compound & symmetry & system & method & remark & theoretical band gap [eV] & observed \\
\hline
Pb4STe3 & P4/mmm & +1% uniaxial strain along [001] & DFT-PBEsol & doubtful: the gap is so narrow that the bands may be crossed or inverted & 0.1 & - \\
B2 IrAl & Pm$\bar{3}$m & under 12 GPa & DFT-r2SCAN & - & 0.0 & - \\
rhombohedral SrZnSi$_{2}$O$_{6}$ & R$\bar{3}$ & lattice fixed to that of SrZnC$_{2}$O$_{6}$ & DFT-r2SCAN & - & 4.8 & - \\
tetragonal K$_{2}$TaAlO$_{6}$ & P4/mmm & P4/mmm chemical order, 67% hetero-pairs & DFT-r2SCAN & - & 0.0 & - \\
BaCaZn2 & R3m & - & HISS & - & 0.0 & - \\
Tl2MnFCl3 & Immm & - & GW (G0W0@r2SCAN) & not the ground state & 3.1 & - \\
rhombohedral Mo$_{3}$W$_{3}$Si$_{2}$ & R32 & (0001) plane strained biaxially by +2% & DFT-PBEsol & - & 0.0 & - \\
monoclinic Li$_{2}$TlGaSe$_{4}$ & C2 & - & DFT-HSE06 & - & 2.2 & - \\
orthorhombic Li$_{2}$CdSiS$_{2}$Se$_{2}$ & Fmm2 & - & OFR2 & - & 2.1 & - \\
HfZrV6Ge4 & Amm2 & +1.2% biaxial strain in the (001) plane & DFT-HSE06 & - & 0.0 & - \\
orthorhombic CaMg$_{3}$La$_{2}$Ni$_{4}$ & C222 & - & N12 & - & 0.0 & - \\
R-Nb$_{2}$O$_{5}$ & - & - & DD-PBE0+SOC & - & 3.9 & Nb2O5 (phase not stated): band gap 3.4 eV (approximate) \\